Calculated properties

- amorphous SiO2 surface with Si-CH3 species at an areal density of 4.1 nm⁻², O atom (in a molecule with no bond to the surface; bonded to C and Hf) of intact adsorbed Hf(MeCp)2Me(OMe), adsorbed at a surface density of 0.69 × 10¹⁴ per cm²: r²SCAN+rVV10 (remark: one small patch, and a learned potential made the glass) height relative to the topmost heavy atom of the surface before adsorption 0.2 angstrom
- bare Pt(111), C atom (bonded to 3 F and C; C-F 1.34 Å, C-C 1.53 Å) of intact adsorbed hexafluoroacetylacetone (enol), coverage 0.94 per nm²: r²SCAN+rVV10 height relative to the topmost heavy atom of the surface before adsorption 3.2 angstrom
- bare C54-TiSi2(001), Cl atom (bonded to Ti of the surface; Cl-surface Ti 2.26 Å; one of 2 alike) of reacted GeCl4 (split into Ge (on Si) and 4 × Cl (on Ti)), coverage 0.64 per nm²: r²SCAN+rVV10 (remark: the thin slab distorts; the surface is metastable, as it has a lower form; other products may be lower) height relative to the topmost heavy atom of the surface before adsorption 2.4 angstrom
- clean (0001) surface of β-Si3N4, F atom (bonded to Si of the surface; F-surface Si 1.57 Å) of reacted MoF6 (split into F3Mo (on N) and 3 × F (on Si)), adsorbed at a surface density of 0.67 × 10¹⁴ per cm²: r²SCAN+rVV10 (remark: the surface is metastable, as it has a lower form; other products may be lower) height relative to the topmost heavy atom of the surface before adsorption 1.1 angstrom